amorphous Ga2O3, O atom (bonded to 3 Ga; 3.76 Å from the defect) at an O vacancy holding one H (charge +1; as H on metal; the missing O was bonded to 4 Ga; nearest metals Ga at 1.8 Å, Ga at 2.1 Å, Ga at 2.2 Å, Ga at 2.3 Å and Ga at 3.4 Å)
functional: r²SCAN
remark: not checked against measurements; a learned potential made the glass; without the cell's charged background, about 0.2 eV higher per unit of positive charge; with the core hole its sign may differ
initial-state O 1s binding energy relative to the average for oxygen in the defect-free film: -0.30 eV
initial-state ΔBE(O 1s) vs. the same atom without the defect: 0.07 eV

InGaZnO4 (amorphous, low density, 5.24 g/cm³), O atom (bonded to 1 In, 1 Ga and 1 Zn; 2.90 Å from the defect) at an O vacancy holding one H (charge +1; as H on metal; the missing O was bonded to 2 In, 1 Ga and 1 Zn; nearest metals Ga at 1.8 Å, Zn at 2.0 Å, In at 2.5 Å, In at 3.1 Å and In at 3.7 Å)
functional: r²SCAN
remark: not checked against measurements; a learned potential made the glass; without the cell's charged background, about 0.2 eV higher per unit of positive charge; with the core hole its sign may differ
initial-state O 1s binding energy relative to the average for oxygen in the defect-free film: -0.23 eV
initial-state ΔBE(O 1s) vs. the same atom without the defect: -0.24 eV

a-In-Ga-O (cation ratio In:Ga = 3:1), O atom (bonded to 2 In and 2 Ga; to 1 In and 2 Ga without the defect; 2.63 Å from the defect) at an O vacancy holding one H (charge -1; as H on metal; the missing O was bonded to 1 In and 2 Ga; nearest metals Ga at 1.7 Å, Ga at 1.9 Å, In at 2.0 Å, In at 3.2 Å and Ga at 3.2 Å)
functional: r²SCAN
remark: not checked against measurements; a learned potential made the glass; it may ionize in a larger cell; metals trap two of the electrons, and in HSE06 such forms are almost never as stable as charge +1; without the cell's charged background, about 0.2 eV higher per unit of positive charge; with the core hole its sign may differ
initial-state O 1s binding energy relative to the average for oxygen in the defect-free film: 0.43 eV
initial-state ΔBE(O 1s) vs. the same atom without the defect: 0.01 eV

amorphous oxide with a metal composition of In:Ga:Zn = 2:1:3, O atom (bonded to 2 In and 1 Zn; 3.00 Å from the defect) at interstitial H (charge -1; as a hydroxyl; nearest metals Zn at 2.3 Å, Zn at 2.4 Å, Zn at 2.5 Å, In at 2.5 Å and Zn at 2.7 Å)
functional: r²SCAN
remark: not checked against measurements; a learned potential made the glass; it may ionize in a larger cell; metals trap two of the electrons, and in HSE06 such forms are almost never as stable as charge +1; includes a lasting rearrangement of the glass; without the cell's charged background, about 0.2 eV higher per unit of positive charge; with the core hole its sign may differ
initial-state O 1s binding energy relative to the average for oxygen in the defect-free film: -0.90 eV
initial-state ΔBE(O 1s) vs. the same atom without the defect: -0.03 eV

amorphous In-Ga-Zn oxide (In:Ga:Zn = 2:1:1), O atom (bonded to 4 In; 2.78 Å from the defect) at an O vacancy (charge 0; the missing O was bonded to 4 In; nearest metals In at 1.9 Å, In at 2.2 Å, In at 2.6 Å, In at 2.7 Å and Zn at 3.2 Å)
functional: r²SCAN
remark: not checked against measurements; a learned potential made the glass; with the core hole its sign may differ
initial-state O 1s binding energy relative to the average for oxygen in the defect-free film: 0.37 eV
initial-state ΔBE(O 1s) vs. the same atom without the defect: 0.04 eV

amorphous In-Ga-Zn oxide (In:Ga:Zn = 3:1:2), O atom (bonded to 1 In and 2 Ga; 2.75 Å from the defect) at an O vacancy holding one H (charge -1; as H on metal; the missing O was bonded to 1 In, 1 Ga and 2 Zn; nearest metals Zn at 1.9 Å, Ga at 1.9 Å, Zn at 2.4 Å, In at 3.2 Å and Ga at 3.4 Å)
functional: r²SCAN
remark: not checked against measurements; a learned potential made the glass; it may ionize in a larger cell; metals trap two of the electrons, and in HSE06 such forms are almost never as stable as charge +1; without the cell's charged background, about 0.2 eV higher per unit of positive charge; with the core hole its sign may differ
initial-state O 1s binding energy relative to the average for oxygen in the defect-free film: 0.53 eV
initial-state ΔBE(O 1s) vs. the same atom without the defect: 0.27 eV

amorphous oxide with a metal composition of In:Ga:Zn = 1:3:2, O atom (bonded to 1 In, 2 Ga and 1 Zn; 2.23 Å from the defect) at an O vacancy holding one H (charge -1; as H on metal; the missing O was bonded to 3 Ga and 1 Zn; nearest metals Ga at 2.0 Å, Ga at 2.2 Å, Ga at 2.4 Å, Zn at 2.4 Å and Ga at 3.0 Å)
functional: r²SCAN
remark: not checked against measurements; a learned potential made the glass; it may ionize in a larger cell; metals trap two of the electrons, and in HSE06 such forms are almost never as stable as charge +1; includes a lasting rearrangement of the glass; without the cell's charged background, about 0.2 eV higher per unit of positive charge; with the core hole its sign may differ
initial-state O 1s binding energy relative to the average for oxygen in the defect-free film: 0.63 eV
initial-state ΔBE(O 1s) vs. the same atom without the defect: 0.00 eV

a-Ga-Zn-O (cation ratio Ga:Zn = 1:1), O atom (bonded to 2 Ga and 1 Zn; 2.40 Å from the defect) at interstitial H (charge -1; as H on metal; nearest metals Zn at 1.6 Å, Zn at 1.9 Å, Ga at 2.2 Å, Ga at 3.0 Å and Ga at 3.1 Å)
functional: r²SCAN
remark: not checked against measurements; a learned potential made the glass; usually not the lowest form at this charge; without the cell's charged background, about 0.2 eV higher per unit of positive charge; with the core hole its sign may differ
initial-state O 1s binding energy relative to the average for oxygen in the defect-free film: 0.01 eV
initial-state ΔBE(O 1s) vs. the same atom without the defect: -0.33 eV

amorphous oxide with a metal composition of In:Ga:Zn = 4:1:1, O atom (bonded to 4 In; 2.99 Å from the defect) at an O vacancy (charge 0; the missing O was bonded to 3 In and 1 Zn; nearest metals Zn at 1.9 Å, In at 2.0 Å, In at 2.1 Å, In at 2.3 Å and In at 3.7 Å)
functional: r²SCAN
remark: not checked against measurements; a learned potential made the glass; it may ionize in a larger cell; with the core hole its sign may differ
initial-state O 1s binding energy relative to the average for oxygen in the defect-free film: 0.23 eV
initial-state ΔBE(O 1s) vs. the same atom without the defect: 0.18 eV

amorphous oxide with a metal composition of In:Ga:Zn = 1:4:1, O atom (bonded to 1 In and 3 Ga; 2.84 Å from the defect) at an O vacancy (charge 0; the missing O was bonded to 3 Ga; nearest metals Ga at 1.6 Å, Ga at 1.7 Å, Ga at 2.4 Å, Ga at 2.8 Å and Ga at 3.2 Å)
functional: r²SCAN
remark: not checked against measurements; a learned potential made the glass; with the core hole its sign may differ
initial-state O 1s binding energy relative to the average for oxygen in the defect-free film: 0.49 eV
initial-state ΔBE(O 1s) vs. the same atom without the defect: -0.02 eV

a-In-Zn-O (cation ratio In:Zn = 1:3), O atom (bonded to 1 In and 3 Zn; 2.70 Å from the defect) at interstitial H (charge +1; as a hydroxyl; nearest metals Zn at 2.3 Å, In at 2.5 Å, Zn at 2.7 Å, Zn at 2.7 Å and Zn at 2.8 Å)
functional: r²SCAN
remark: not checked against measurements; a learned potential made the glass; includes a lasting rearrangement of the glass; without the cell's charged background, about 0.2 eV higher per unit of positive charge; with the core hole its sign may differ
initial-state O 1s binding energy relative to the average for oxygen in the defect-free film: 0.27 eV
initial-state ΔBE(O 1s) vs. the same atom without the defect: -0.03 eV

a-In-Zn-O (cation ratio In:Zn = 5:1), O atom (bonded to 3 In and 1 Zn; 3.90 Å from the defect) at interstitial H (charge -1; as a hydroxyl; nearest metals In at 2.4 Å, In at 2.7 Å, In at 2.7 Å, In at 2.7 Å and In at 2.8 Å)
functional: r²SCAN
remark: not checked against measurements; a learned potential made the glass; it may ionize in a larger cell; metals trap two of the electrons, and in HSE06 such forms are almost never as stable as charge +1; without the cell's charged background, about 0.2 eV higher per unit of positive charge; with the core hole its sign may differ
initial-state O 1s binding energy relative to the average for oxygen in the defect-free film: 0.26 eV
initial-state ΔBE(O 1s) vs. the same atom without the defect: 0.21 eV